* Rh5MnNb2 (#55): r²SCAN maximum sphere-projected spin moment 3.79 μ_B, energy difference E_non-AM − EAM between the most stable non-altermagnetic and altermagnetic orders -19 meV per magnetic atom
* MnCu5Ga2 (P4/mmm): r²SCAN maximum sphere-projected spin moment 3.80 μ_B
* MgV2O2(BO3) (Pbam): r²SCAN+U maximum sphere-projected spin moment 2.10 μ_B, energy difference E_non-AM − EAM between the most stable non-altermagnetic and altermagnetic orders -40 meV per magnetic atom
* Ba2RhAuAs2 (P-6m2): r²SCAN+rVV10 maximum sphere-projected spin moment 0.30 μ_B
* Na2CrCO7P (#11): r²SCAN+U maximum sphere-projected spin moment 2.47 μ_B
* La2CoCu2 (C2/m): r²SCAN maximum sphere-projected spin moment 1.43 μ_B
* TaCr2B6 (P6/mmm): r²SCAN maximum sphere-projected spin moment 2.15 μ_B
* ULi7Se6 (#146): r²SCAN maximum sphere-projected spin moment 1.32 μ_B